DFT results

LiBSe2(11-20) surface (P3m1, trigonal), 5.3 Å film; PBE+D3(BJ) (remark: doubtful: it includes the strain energy of another functional's geometry); surface energy: 0.09 J/m2
Zr2AlN (P63/mmc), (10-10) surface, 14.0 Å film; PET-OMat-S (machine-learned potential); surface energy: 1.97 J/m2
HfTi2 (P-6m2), (11-20) surface, 9.3 Å film; PET-OMAD-S (machine-learned potential); surface energy: 1.78 J/m2
dhcp cobalt metal(0001) surface, 10.1 Å film; GGA-PBE; surface energy: 2.09 J/m2; vs observed: Co (Fm-3m): mean surface energy 2.282 J/m² (high temperature, near melting point)
Pd2Co3NiO6(100) surface (C2/m, monoclinic), 21.4 Å film; PET-OMat-S (machine-learned potential); surface energy: 0.92 J/m2
delta-AuSn (P63/mmc), (11-20) surface, 6.5 Å film; LDA; surface energy: 0.92 J/m2
Ge2N2O (Imm2), (110) surface, 5.9 Å film; GGA-PBE; surface energy: 1.46 J/m2
NiZnSe2 (R-3m), (11-20) surface, 3.6 Å film; r²SCAN; surface energy: 0.45 J/m2